Calculated properties

rev-vdW-DF2 run on SiH2CH3 on the Si-terminated PtSi(011) surface (axes b < a < c) with a precoverage of 5.1 F per nm², 1.58 nm² cell finished: shortest bond from adsorbate Si to surface Pt = 2.50 Å, longest C-H bond length within the adsorbate = 1.10 Å, C-Si bond length within the adsorbate = 1.88 Å, Si-H bond length within the adsorbate = 1.49 Å